Computed values

At the r2SCAN meta-GGA level, orthorhombic Bi1 In2 O8 Ta1 [Cmmm, #65] (T = 600 K) shows a lattice thermal conductivity κL of an individual 100 nm crystallite along the a axis of 4.3 W/m·K, a single-grain lattice thermal conductivity κl (b axis, 100 nm grain) of 3.1 W/m·K and a grain-interior phonon thermal conductivity parallel to c at 100 nm grain size of 5.6 W/m·K.
According to r2SCAN+U, MnSO4 [Pmn21] (at 300 K) has a lattice thermal conductivity κL of an individual 100 nm crystallite along the a axis of 2.3 W/m·K, a single-grain lattice thermal conductivity κl (b axis, 100 nm grain) of 2.1 W/m·K and a grain-interior phonon thermal conductivity parallel to c at 100 nm grain size of 2.4 W/m·K.
At the r2SCAN+rVV10 level, orthorhombic Cl4 Ga1 K1 [Pnna, #52] (T = 300 K) shows a lattice thermal conductivity κL of an individual 100 nm crystallite along the a axis of 0.55 W/m·K, a single-grain lattice thermal conductivity κl (b axis, 100 nm grain) of 0.50 W/m·K and a grain-interior phonon thermal conductivity parallel to c at 100 nm grain size of 0.37 W/m·K.
According to r2SCAN meta-GGA, monoclinic As4 Hf2 Ni4 Zr1 [Pm, #6] (T = 600 K) (remark: metallic, and in good metals electrons carry most of the heat; the lattice part leaves out scattering by electrons, so may be too high) has a lattice thermal conductivity κL of an individual 100 nm crystallite along the a axis of 1.2 W/m·K, a single-grain lattice thermal conductivity κl (b axis, 100 nm grain) of 2.1 W/m·K and a grain-interior phonon thermal conductivity parallel to c at 100 nm grain size of 1.7 W/m·K.
At the r2SCAN meta-GGA level, Ra2ScO3F [I4mm] (at 300 K) shows a lattice thermal conductivity κL of an individual 100 nm crystallite along the a axis of 3.5 W/m·K, a single-grain lattice thermal conductivity κl (b axis, 100 nm grain) of 3.5 W/m·K and a grain-interior phonon thermal conductivity parallel to c at 100 nm grain size of 1.4 W/m·K.
At the r2SCAN meta-GGA level, triclinic Ba1 Cu1 F8 Sr2 [P-1, #2] (T = 300 K) shows a lattice thermal conductivity κL of an individual 100 nm crystallite along the a axis of 1.3 W/m·K, a single-grain lattice thermal conductivity κl (b axis, 100 nm grain) of 1.2 W/m·K and a grain-interior phonon thermal conductivity parallel to c at 100 nm grain size of 1.1 W/m·K.
According to r2SCAN meta-GGA, LaCuHf2N4 [Cmcm] (at 300 K) has a lattice thermal conductivity κL of an individual 100 nm crystallite along the a axis of 6.1 W/m·K, a single-grain lattice thermal conductivity κl (b axis, 100 nm grain) of 3.1 W/m·K and a grain-interior phonon thermal conductivity parallel to c at 100 nm grain size of 2.4 W/m·K.
At the r2SCAN meta-GGA level, CsNaTiO3 [Cmcm] (at 600 K) shows a lattice thermal conductivity κL of an individual 100 nm crystallite along the a axis of 1.7 W/m·K, a single-grain lattice thermal conductivity κl (b axis, 100 nm grain) of 0.96 W/m·K and a grain-interior phonon thermal conductivity parallel to c at 100 nm grain size of 3.8 W/m·K.
At the r2SCAN meta-GGA level, arsenopyrite-type RhSb2 (T = 600 K) shows a lattice thermal conductivity κL of an individual 100 nm crystallite along the a axis of 4.7 W/m·K, a single-grain lattice thermal conductivity κl (b axis, 100 nm grain) of 5.7 W/m·K and a grain-interior phonon thermal conductivity parallel to c at 100 nm grain size of 5.2 W/m·K.
At the r2SCAN+U level, rhombohedral O3 Ti1 V1 [R-3, #148] (T = 600 K) shows a lattice thermal conductivity κL of an individual 100 nm crystallite along the a axis of 5.0 W/m·K, a single-grain lattice thermal conductivity κl (b axis, 100 nm grain) of 5.0 W/m·K and a grain-interior phonon thermal conductivity parallel to c at 100 nm grain size of 5.7 W/m·K.
At the r2SCAN meta-GGA level, monoclinic ordered Sr0.5Ca0.5O2 [C2, #5] (T = 300 K) shows a lattice thermal conductivity κL of an individual 100 nm crystallite along the a axis of 4.3 W/m·K, a single-grain lattice thermal conductivity κl (b axis, 100 nm grain) of 4.3 W/m·K and a grain-interior phonon thermal conductivity parallel to c at 100 nm grain size of 3.5 W/m·K.
At the r2SCAN meta-GGA level, monoclinic Sr2ScSbO6 (T = 300 K) shows a lattice thermal conductivity κL of an individual 100 nm crystallite along the a axis of 2.7 W/m·K, a single-grain lattice thermal conductivity κl (b axis, 100 nm grain) of 2.9 W/m·K and a grain-interior phonon thermal conductivity parallel to c at 100 nm grain size of 2.5 W/m·K.
According to r2SCAN meta-GGA, triclinic Bi6 O20 P4 Sr1 [P-1, #2] (T = 300 K) has a lattice thermal conductivity κL of an individual 100 nm crystallite along the a axis of 1.1 W/m·K, a single-grain lattice thermal conductivity κl (b axis, 100 nm grain) of 0.90 W/m·K and a grain-interior phonon thermal conductivity parallel to c at 100 nm grain size of 0.95 W/m·K.
At the r2SCAN meta-GGA level, trigonal O6 Pb1 Sb2 [P-31m, #162] (T = 300 K) shows a lattice thermal conductivity κL of an individual 100 nm crystallite along the a axis of 5.9 W/m·K, a single-grain lattice thermal conductivity κl (b axis, 100 nm grain) of 5.9 W/m·K and a grain-interior phonon thermal conductivity parallel to c at 100 nm grain size of 1.9 W/m·K.
At the r2SCAN meta-GGA level, monoclinic F1 O2 Sb1 Sr1 [P21/m, #11] (T = 300 K) shows a lattice thermal conductivity κL of an individual 100 nm crystallite along the a axis of 1.1 W/m·K, a single-grain lattice thermal conductivity κl (b axis, 100 nm grain) of 3.4 W/m·K and a grain-interior phonon thermal conductivity parallel to c at 100 nm grain size of 1.4 W/m·K.
At the r2SCAN+U level, monoclinic Ni1 O4 V1 [C2/m, #12] (T = 600 K) shows a lattice thermal conductivity κL of an individual 100 nm crystallite along the a axis of 4.1 W/m·K, a single-grain lattice thermal conductivity κl (b axis, 100 nm grain) of 4.8 W/m·K and a grain-interior phonon thermal conductivity parallel to c at 100 nm grain size of 2.3 W/m·K.